formula  case  method  remark  result
monolayer GaSe stacked on monolayer HfSSe  -  HSE06 with r2SCAN's spin-orbit shift  -  calculated band gap of the bottom layer 1.411 eV; calculated band gap of the top layer 2.983 eV
GaN/a-Sc0.6Ti0.4O1.24N0.31 interface  -  r²SCAN  a learned potential made the glass  density of the insulating layer 3.693 g/cc; relative permittivity of the insulating film at optical frequencies 5.086
bilayer AlTe  -  r2SCAN+rVV10  -  out-of-plane interlayer stiffness 34.5 GPa/nm; tangential interface stiffness (Kt) 9.4 GPa/nm; interlayer distance between facing atomic planes 3.616 angstrom
F-43m InAs(110) covered by Fddd Sc2S3(001)  -  r2SCAN+rVV10  -  ideal work of separation (W_sep) 0.40 J m⁻²; minimum distance across the interface d_min 2.75 angstrom; interfacial dipole -0.23 eV
CuPd(110)/Y2Si2O7(110) interface  -  r2SCAN+rVV10  -  interfacial distance 2.28 angstrom
GaAs/a-Y0.9Al0.1O1.5 interface  -  r²SCAN  a learned potential made the glass; this method failed its lab check  density of the insulating layer 4.790 g/cc; relative permittivity of the insulating film at optical frequencies 3.676
P-31m CaSb2O6(11-20)/I41/amd ScVO4(110) stack  -  r2SCAN+rVV10 with HSE06 band edges  -  ΔEv (film relative to the substrate) -0.36 eV; ΔEc (film relative to the substrate) 0.31 eV
Mo8P5/InAs(100) interface  -  r²SCAN  -  interfacial energy per unit area (γ_int) 1.16 J m⁻²
F-43m GaAs(110)/C2/m HgCdO2(11-1) stack  -  r2SCAN+rVV10 with HSE06 band edges  -  ΔEv (film relative to the substrate) 1.41 eV; ΔEc (film relative to the substrate) 0.86 eV
P in place of Si at the interface of SiO2 on Si(111), graded model  0.65×10¹⁴ per cm²  r²SCAN  a nearly equal site gives another shift; an idealized interface; this method failed its lab check  dopant segregation energy (interface minus Si bulk) -0.08 eV
P-4m2 InGaAs2(001) [zincblende (100)] covered by P4/mmm MnPt(001)  -  r2SCAN+rVV10  this method failed a lab check: work of separation  ideal work of separation (W_sep) 1.79 J m⁻²
Ag(111)/TiAl-terminated Ti3AlC(111) interface  -  r2SCAN+rVV10  -  separation work 2.96 J m⁻²; effective work of adhesion min(W_sep, 2γ_metal) 2.48 J m⁻²; equilibrium contact angle 0 deg; interfacial distance 2.40 angstrom
Cu(001)/BaO-terminated BaSnO3(001) interface  -  r2SCAN+rVV10  this method failed a lab check: a work of adhesion's change between two substrates  separation work 0.70 J m⁻²; effective work of adhesion min(W_sep, 2γ_metal) 0.70 J m⁻²; equilibrium contact angle 131 deg
Cu(111)/ScB2(10−11) interface  -  r2SCAN+rVV10  -  separation work 3.08 J m⁻²; effective work of adhesion min(W_sep, 2γ_metal) 3.08 J m⁻²; equilibrium contact angle 49 deg; interfacial distance 1.87 angstrom
a-SiO2/mostly crystalline HfO2 interface with a 75/25 Ge/Th mixed-oxide layer  -  r²SCAN  a learned potential made the glass  threshold voltage shift -0.106 V; Δt (thickness added to the stack) 2.785 angstrom; energy per cation with respect to the bulk crystalline oxide 0.332 eV
ZrSi2/Si(110) interface, with Be segregation  -  r2SCAN with HSE06 band edges  this method failed its lab check  ΦBn 0.53 eV; ΦBp 0.59 eV